{"compound": "trigonal Ac1 Li2 Na1 Sb2", "space_group": "#164", "method": "DFT-HSE06", "electron effective mass [m_e]": 0.38}
{"compound": "rhombohedral P1 Sb2 Te4", "space_group": "#166", "method": "rVV10", "remark": "without LO-TO splitting", "top zone-centre optical mode [cm^-1]": 173}
{"compound": "monoclinic Nb3 S7 Te1 W1", "space_group": "#6", "system": "P = 3 GPa", "method": "r²SCAN+rVV10", "a [Å]": 5.732, "b [Å]": 3.314, "lattice parameter c [Å]": 12.13, "density [g/cm³]": 5.873, "average nearest-neighbor distance [Å]": 2.457, "shortest S–X distance (X in the first shell) [Å]": 2.392}
{"compound": "Ni3ZnO7", "space_group": "R-3", "system": "-1% biaxial strain in the (0001) plane", "method": "DD-RSH-CAM", "calculated direct band gap [eV]": 3.225}
{"compound": "MgZnSc4Se8", "space_group": "F-43m", "system": "+0.5% biaxial strain in the (001) plane", "method": "DFT-PBEsol", "total energy per atom referenced to zero strain [meV per atom]": 0.209, "average in-plane normal stress (+ tensile, − compressive) [GPa]": 0.336}
{"compound": "monoclinic Al1 Co1 Fe2 Sc2", "space_group": "#12", "system": "biaxially strained by +2% in the (100) plane", "method": "SevenNet-l3i5 (machine-learned potential)", "volume per atom [A^3/atom]": 14.9}
{"compound": "cubic ScPb2TaO6", "system": "P = 6 GPa", "method": "DFT-r2SCAN", "electron effective mass [m_e]": 0.28}
{"compound": "cubic Ba1 Bi1 Na1 O6 Ti1", "space_group": "#216", "method": "MACE-MPA-0 (machine-learned potential)", "formation enthalpy [eV atom⁻¹]": -2.18}